{"formula": "Ag1 In3 Sb2 Te2", "sg": "P-4m2", "xc": "HSEsol", "remark": "without LO-TO splitting", "highest Γ-point phonon frequency [cm⁻¹]": 189}